DFT results

DFT-r2SCAN predicts that dilute B on the Ge site (B_Ge) in MoGe2 (space group #62) has a solution enthalpy at the solid solubility limit of 1.74 eV and a volume change of -9.4 Å³ per solute atom.

DFT-r2SCAN gives a dilute Mn dopant in rock salt ScS (space group #225) (remark: it replaces Sc) a solution enthalpy at the solid solubility limit of 1.23 eV, a volume change of -0.5 Å³ per solute atom and a magnetic moment m of the solute of 4.2 μ_B.

DFT-r2SCAN gives a dilute Sb solute in Ni2Si (space group Pnma) (remark: it replaces Si) a solution enthalpy at the solid solubility limit of 1.26 eV and a volume change of 9.8 Å³ per solute atom.

DFT-r2SCAN gives dilute Ta on the Mn site (Ta_Mn) in antiperovskite Mn4N (space group #221) a solution enthalpy at the solid solubility limit of 0.99 eV, a volume change of 3.9 Å³ per solute atom and a magnetic moment m of the solute of 0.1 μ_B.